The reaction Si-H + HF → Si-F + H2 of one molecule with one Si-H bond in amorphous hydrogenated silicon carbide (a-SiC:H) containing 42 at.% hydrogen (Si40C44H60 model) (one site selected as typical, initial bond length 1.49 Å, attacked Si linked to 2 H and 2 C, leaving-group H to 1 Si) was studied in r²SCAN+rVV10 (remark: the glass is a bond-switching model), where its calculated gap of the cell at Γ (before the molecule comes) equals 2.92 eV, its calculated gap of the cell at Γ (with the molecule beside it, before it reacts) equals 2.92 eV, its calculated gap of the cell at Γ (at the transition state) equals 2.91 eV and its calculated gap of the cell at Γ (in the product) equals 2.92 eV.
Within r²SCAN+rVV10, the reaction Si-O + H2 → Si-H + H-O of one molecule with one Si-O bond in amorphous HfSiO4 (at one 1.6 Å bond picked for a low product, with the attacked Si bonded to 4 O, and the leaving O to 2 Si at an angle of 130° to the bond) (remark: this method missed its lab check on reaction energies; a learned potential made the glass; the search is unsure in glasses with a metal; the attacked bond doesn't fully break) is found to have a free energy of reaction (each gas at 1 bar, 25 °C) of 0.77 eV, a free energy of reaction (each gas at 1 bar, 400 °C) of 1.27 eV and a free energy of reaction (each gas at 1 bar, 900 °C) of 1.94 eV.
Within DFT-r2SCAN, layered hexagonal (held flat) AlN with Zr on 6.25% of the cation sites and compensating vacancies on 2.08% of the cation sites (stress-free, one quasi-random Al44Zr3N48 cell) (remark: not checked against measurements) is found to have an energy relative to the wurtzite phase of 165.8 meV per formula unit.
NO⁻ formation from Ir(CO)3(NO) by gas-phase DEA with loss of neutral Ir(CO)3 was studied in B2GP-PLYP-D3(BJ)//ωB97X-D3(BJ) (remark: not checked against measurements), where its thermochemical threshold energy at 0 K equals 2.45 eV.
Within LAK on r²SCAN geometries, an O atom (bonded to 1 In, 1 Ga and 2 Zn; 3.01 Å from the defect) at an O vacancy holding one H (charge -1; as H on metal; the missing O was bonded to 2 In and 2 Zn; nearest metals In at 1.3 Å, In at 1.7 Å, In at 2.8 Å, Zn at 3.8 Å and Ga at 3.8 Å) in amorphous phase of In-Ga-Zn-O with 3:1:2 cation stoichiometry (remark: such values missed their lab check; a learned potential made the glass; metals trap two of the electrons, and in HSE06 such forms are almost never as stable as charge +1) is found to have a quadrupole coupling C_Q of ¹⁷O of -2.54 MHz.
Within PBEsol ΔSCF on r²SCAN geometries, the carbon–carbon complex (C_O–C_O) in ordered Hf0.5Zr0.5O2 in Pc (polar orthorhombic phase, Hf and Zr in alternate (001) planes, charge 0, on the O site with 2 Hf at 2.12 to 2.24 Å and 2 Zr at 2.15 to 2.26 Å and the O site with 2 Hf at 2.13 to 2.25 Å and 2 Zr at 2.13 to 2.26 Å, atom: C with 1 C at 1.36 Å, 2 Zr at 2.18 to 2.21 Å and 2 Hf at 2.32 to 2.58 Å, part of the defect) (remark: such values missed their lab check) is found to have a core-level C 1s binding-energy shift (relative to C on O's site at charge -2) of 2.38 eV.
Within HSE06 ΔSCF on r²SCAN+rVV10 geometries, a Si atom (bonded to 2 H and 2 N, and to O of the surface) of intact adsorbed SiH2(NEt2)2 on clean α-Al2O3(0001) surface (areal coverage of 0.73 per square nanometer) (remark: its lab check passed, but had no case like this; partly dissociated, with a bond stretched by over 18%) is found to have a core-level Si 2p3/2 binding energy (from the vacuum level of the adsorbate-free surface, calibrated to one measured line) of 106.56 eV.
aniline adsorbed on GaN(0001), with OH on three in four of the top Ga atoms and H2O on the rest (molecular adsorption, coverage 0.95 nm⁻²) was studied in r²SCAN+rVV10 (remark: the slab has an unscreened polarization field; the surface is metastable, as it has a lower form; at best metastable, as a reacted form is lower in r2SCAN+rVV10), where its deformation energy of the surface equals 0.13 eV, its deformation energy of the adsorbate equals 0.07 eV, its interaction energy of the deformed adsorbate and surface equals -0.94 eV and its nonlocal dispersion term of the adsorption energy equals -0.34 eV.
Within r²SCAN+rVV10//rev-vdW-DF2, CH2CH* → CH2* + CH* on Mo(110) (remark: not checked against measurements) is found to have a reaction energy (each species adsorbed separately) of -0.52 eV.
Within transition-state theory on rev-vdW-DF2//r²SCAN+rVV10, the reaction O-[C3H9Si]* + HfCp2Cl2 → O-Hf(C5H5)2Cl* + [C3H9Si]Cl (HfCp2Cl2 = dichlorobis(cyclopentadienyl)hafnium) at a full inhibitor layer of (dimethylamino)trimethylsilane (bound by SiMe3(NMe2) + H* → SiC3H9* + C2H7N; 2.5 per nm²), less one molecule per cell, on amorphous HfO2 with 6.7 OH/nm² (A = 1.19 nm², P = 10 Pa) (remark: not checked against measurements; one patch of a glass that a learned potential made; with estimated vibrations) is found to have a log10 of the net rate per site in s⁻¹, ignoring competing reactions (150 °C) of -23.3, a log10 of the net rate per site in s⁻¹, ignoring competing reactions (250 °C) of -18.9 and a log10 of the net rate per site in s⁻¹, ignoring competing reactions (350 °C) of -15.9.
Within HSE06 (partly with r²SCAN force constants) + T-matrix and Boltzmann transport, substitutional phosphorus on the indium site (P_In) in c-indium(III) oxide (In(C2) site, q = +2, without phonon-carrier scattering, n_def = 1e20 cm⁻³) (remark: the same calculation in r2SCAN missed its lab check on dopants that give free carriers; the defect's scattering is probably a little low) is found to have a lattice thermal conductivity at 300 K (with only the defect's force-constant change) of 7.87 W/(m K).
F at the coincidence interface of Ir(111) with bcc Ta(110) (one solute atom per 0.77 nm², matched at 6:5 surface cells, rotated by 19.5°, Ta strained by 0.8% and -1.3%) was studied in DFT-PBEsol (remark: not checked against measurements; an idealized interface, with no sites tried inside the Ta), where its segregation energy from a substitutional site in bulk Ir (negative if bound) (most stable site) equals -3.43 eV.
Within HSE06 on r²SCAN geometries, an O atom (bonded to 2 In and 2 Ga; 3.98 Å from the defect) at interstitial H (charge -1; as H on metal; nearest metals Ga at 1.6 Å, In at 2.1 Å, In at 2.7 Å, Zn at 3.3 Å and In at 3.4 Å) in amorphous InGaZnO4 (remark: such values missed their lab check; a learned potential made the glass; usually not the lowest form at this charge) is found to have a quadrupole coupling C_Q of ¹⁷O of 2.51 MHz.
Within optB88-vdW//rev-vdW-DF2, the reaction Rh(CH3C(O)CHC(CH2)O)(acac)* → Rh(acac)* + CH3C(O)CHC(CH2)O* on Rh(211) (acac: acetylacetonate) (remark: the same calculation in rev-vdW-DF2 missed its lab check) is found to have an activation barrier from the adsorbed reactant of 0.89 eV.
Within DFT (LDA), Hf0.25Zr0.75O2 (Pca2₁) doped with Ce at 6.25% of the cation sublattice (0 GPa, one Zr23Hf7Ce2O64 quasirandom supercell, spatially uniform +P to −P switching, cross-plane oxygen motion through Pbcm) (remark: the same calculation in r2SCAN+rVV10 missed its lab check; real films switch at far lower fields) is found to have an intrinsic coercive field from the path's steepest slope (forward) of 14.8 MV/cm and an intrinsic coercive field from the path's steepest slope (backward) of 14.7 MV/cm.
Within RPBE ΔSCF on r²SCAN+rVV10 geometries, an O atom (bonded to C and Si; one of 2 alike) of intact adsorbed Si(OEt)4 on clean (111) surface of iridium (areal coverage of 0.98 per square nanometer) (remark: not checked against measurements) is found to have a core-level O 1s binding-energy shift (relative to O bonded to C and Si in gaseous Si(OEt)4, after adding the adsorbate-free surface's work function) of 0.07 eV.